DFT-PBEsol run on MgCd2SSe2 (Imm2) finished: ΔE_f = -0.82 eV atom⁻¹